When spinel CdIn2O4 (Fd-3m) (+0.5% uniaxial strain along [001]) is calculated with HSE06, the calculated smallest direct gap is 2.614 eV, the energy relative to the unstrained cell is 0.106 meV/atom and the uniaxial stress, positive in tension is 0.483 GPa.
When Al3BN4 (R3m) is calculated with HSE06, the calculated smallest direct gap is 5.091 eV.
We ran HSEsol on SiSnGe2O8 (Imm2) and found that its calculated smallest direct gap is 3.801 eV.
We ran HSE06 on MgTiN2 (R-3m) and found that its calculated smallest direct gap is 2.586 eV.
When zinc-blende CdS (F-43m) (-2% uniaxial strain along [001]) is calculated with HSE06, the calculated smallest direct gap is 1.857 eV. In the lab, unstrained CdS (cubic, F-43m) shows a band gap of 2.41 eV.
We ran HSE06 on Al3PAs2 (Imm2) (-3% isotropic strain within the (001) plane) and found that its calculated smallest direct gap is 2.212 eV.
When AlTaO4 (I41md) is calculated with MN12-SX, the calculated smallest direct gap is 4.523 eV.
We ran HSE06 on Mg2SnGeN4 (I-4) and found that its calculated smallest direct gap is 3.005 eV, its hole mass (harmonic mean over directions) is 0.542 m_e, its shear modulus (Hill average) is 77.33 GPa, its Young's modulus (Hill average) is 198.1 GPa, its elastic constant C11 is 215.4 GPa and its elastic constant C12 is 107.9 GPa.